We ran ωB97X-D3(BJ) on gaseous AlMe2(iPr-amd) (name: (N,N'-diisopropylacetamidinato)dimethylaluminium) and found that its Al-C distance (center to ligand) is 1.963 Å, its Al-N distance (center to ligand) is 1.943 Å, its C-Al-C angle is 120 degrees, its smallest C-Al-N angle is 114 degrees, its largest C-Al-N angle is 115 degrees and its N-Al-N angle is 69 degrees. We ran ωB97X-D3(BJ) on the gas-phase ligand exchange AlH(CH3)2 + Al(N(CH3)2)3 → AlH(N(CH3)2)(CH3) + Al(N(CH3)2)2(CH3) and found that its Al-C distance (reacting bond in the first reactant) is 1.95 Å, its Al-C Mayer bond order (reacting bond in the first reactant) is 1.06, its Hirshfeld charge on the Al in the first reactant is 0.55 e, its Al-N distance (reacting bond in the second reactant) is 1.78 Å, its Al-N Mayer bond order (reacting bond in the second reactant) is 1.11 and its Hirshfeld charge on the Al in the second reactant is 0.58 e. When the product complex of the gas-phase reaction Al(CH3CH(CH3)O)(CH3)2 + SiCl(OSiH3)3 → Al(CH3CH(CH3)O)(CH3)Cl + Si(CH3)(OSiH3)3 (singlet; second reactant: a molecular model of a chloride; surface modeled: silica) is calculated with ωB97X-D3(BJ), the Al-C distance (bond that the reaction breaks) is 4.19 Å, the Al-C Mayer bond order (bond that the reaction breaks) is 0.00, the Si-Cl distance (bond that the reaction breaks) is 3.77 Å, the Si-Cl Mayer bond order (bond that the reaction breaks) is 0.00, the Al-Cl distance (bond that the reaction forms) is 2.14 Å and the Al-Cl Mayer bond order (bond that the reaction forms) is 1.07. When the product complex of the gas-phase ligand exchange Rh(CH2CHCH2)3 + Al(N(CH3)2)3 → Rh(CH2CHCH2)2(N(CH3)2) + Al(CH2CHCH2)(N(CH3)2)2 (singlet) is calculated with ωB97X-D3(BJ), the Al-C distance (bond that the reaction forms) is 2.00 Å and the Al-C Mayer bond order (bond that the reaction forms) is 1.17.